Calculated properties

* the gas-phase dissociative electron attachment e⁻ + CO → C⁻ + O: CCSD(T)//ωB97X-D3(BJ) (remark: not checked against measurements) thermochemical threshold energy at 0 K 9.76 eV
* amorphous phase of In-Ga-Zn-O with 1:3:6 cation stoichiometry, O atom (of a hydroxyl; neighbours Ga at 1.89 Å (which has 4 O), Zn at 2.06 Å (4 O); H at 0.965 Å; 0.97 Å from the defect) at interstitial H (charge +1; as a hydroxyl; nearest metals Ga at 2.4 Å, Zn at 2.6 Å, Zn at 2.7 Å, Zn at 2.8 Å and Ga at 3.2 Å): LAK ΔSCF on r²SCAN geometries (remark: a learned potential made the glass; without the cell's charged background, about 0.2 eV higher per unit of positive charge) core-level O 1s binding-energy shift (relative to its element's mean in the defect-free film) 1.94 eV
* monoclinic hafnium dioxide, hafnium-site ruthenium, charge state -3, total spin 1/2, approximate point group C1: r²SCAN on HSE06 geometries (remark: this charge is never the stable one) net spin on all the Hf atoms -0.03 electrons, net spin on all the O atoms 0.10 electrons, net spin on all the Ru atoms 0.93 electrons
* the gas-phase reaction BeBr2 → BeBr + Br: r²SCAN-D4//PBE0-D3(BJ) (remark: not checked against measurements) bond dissociation enthalpy at 298 K 459.3 kJ/mol
* rhombohedral germanium(II) telluride, germanium-site nickel: r²SCAN+rVV10 with HSE06 band edges (remark: a charge may not be stable; a further charge may be stable; this method missed its lab check) highest stable charge 0.00 e, lowest stable charge -2 e
* the aqueous cleavage of the Si-F bond of Si(OSiH3)3-F (a cluster model of fluorinated SiO2) by H3PO4, 3 further explicit waters, etchant at 1 mol/L, associative path: r²SCAN-D4/SMD//B3LYP-D4 (remark: this method missed its lab check) Gibbs energy of the reactant complex relative to the separated reactants (25 °C) 27.7 kJ/mol, Gibbs energy of the intermediate relative to the separated reactants (adduct, 25 °C) 40.6 kJ/mol, Gibbs energy of the second transition state relative to the separated reactants (Si-F breaks and H transfer, 25 °C) 63.3 kJ/mol, Gibbs energy of the product complex relative to the separated reactants (25 °C) 33.5 kJ/mol
* gaseous Y(OH), name: hydroxoyttrium: B2GP-PLYP-D3(BJ)//ωB97X-D3(BJ) (remark: not checked against measurements) vertical ionization energy 6.13 eV, adiabatic ionization energy 6.10 eV
* gas-phase EI fragmentation MoBr₄ + e⁻ → [MoBr₃]⁺ + Br + 2e⁻: CCSD(T)//ωB97X-D3(BJ) (remark: not checked against measurements) thermochemical threshold energy at 0 K 11.45 eV